Simulation summary

When Re₃WON₇H₄ (Pm) is calculated with the RPA on parting layers (on PBEsol's orbitals, with r²SCAN+rVV10's spacing and relaxation), the RPA interlayer binding energy is 54.2 meV/Å². When SnNaP (P6₃mc) is calculated with the RPA on parting layers (on PBEsol's orbitals, with r²SCAN+rVV10's spacing and relaxation), the RPA interlayer binding energy is 64.8 meV/Å². When WS₂ (P-62c) is calculated with the RPA on parting layers (on PBEsol's orbitals, with r²SCAN+D4's spacing and relaxation), the RPA interlayer binding energy is 15.2 meV/Å². When tetradymite Bi₂Te₂S is calculated with the RPA on parting layers (on PBEsol's orbitals, with rev-vdW-DF2's spacing and relaxation), the RPA interlayer binding energy is 18.2 meV/Å².